K2TeO4 (space group I4/mmm, No. 139) was studied in MACE-MPA-0 (machine-learned potential), where its bulk modulus equals 44 GPa.
W2TaTi (space group F-43m, No. 216) was studied in PET-OMat-S (machine-learned potential), where its bulk modulus equals 210 GPa.
Within PBEsol, CuPtMoTi (space group Pmmm, No. 47) is found to have a bulk modulus of 220 GPa.
Within PBEsol, Ni2LaSbC (space group Cmcm, No. 63) is found to have a bulk modulus of 115 GPa.
In3AgAs2Te2 (space group P-4m2, No. 115) was studied in PBEsol, where its bulk modulus equals 50 GPa.
Mo2RuNb (space group F-43m, No. 216) was studied in PBEsol, where its bulk modulus equals 267 GPa.
Within PBEsol, ordered Sc0.2In0.8N (space group I-4m2, No. 119) is found to have a bulk modulus of 138 GPa.
KAlSnO4 (space group I-4) was studied in PBEsol, where its bulk modulus equals 35 GPa.
Within PBEsol, ZrAgIn2 (space group P4/mmm) is found to have a bulk modulus of 101 GPa.
AlInMgS4 (space group I-4, No. 82) was studied in PET-OMAD-S (machine-learned potential), where its bulk modulus equals 33 GPa.
Sc6AlN7 (space group I4/mmm) was studied in PET-OMAD-S (machine-learned potential), where its bulk modulus equals 195 GPa.
Within SevenNet-0 (machine-learned potential), Ga2La4O (space group I4/mmm, No. 139) is found to have a bulk modulus of 62 GPa.
GaAl2Cu3S6 (space group C2/m, No. 12) was studied in PBEsol, where its bulk modulus equals 81 GPa.
Within PET-OMAD-S (machine-learned potential), SnHg4Ge3S4 (space group P3m1, No. 156) (remark: doubtful: it relaxed to a cell whose proportions differ from the given one's by over 8%) is found to have a bulk modulus of 29 GPa.
PtNaRbH2 (space group R3m, No. 160) was studied in LDA, where its bulk modulus equals 14 GPa.
Within PET-OMAD-S (machine-learned potential), ordered Ta0.25Nb0.75Pt (space group Fmm2, No. 42) is found to have a bulk modulus of 232 GPa.
In5N2As3 (space group I-4m2, No. 119) was studied in PET-OMat-S (machine-learned potential), where its bulk modulus equals 68 GPa.
MoTa2Si6 (space group C222, No. 21) was studied in PBEsol, where its bulk modulus equals 203 GPa.
Within HSE06, InAlLa2Mg4O2 (space group I4/mmm, No. 139) is found to have a bulk modulus of 69 GPa.
TiCuP2 (space group P4/nmm, No. 129) was studied in PBEsol, where its bulk modulus equals 147 GPa.
Al4CuIr5 (space group P4/mmm, No. 123) was studied in PET-OMat-S (machine-learned potential), where its bulk modulus equals 223 GPa.
Within BEEF-vdW, NaZnSb (space group F-43m) is found to have a bulk modulus of 31 GPa.
Within SevenNet-l3i5 (machine-learned potential), SrPdO3 (space group P6322) is found to have a bulk modulus of 83 GPa.
Within PET-OMAD-S (machine-learned potential), ordered Sc0.5In0.5N (space group R-3m, No. 166) is found to have a bulk modulus of 178 GPa.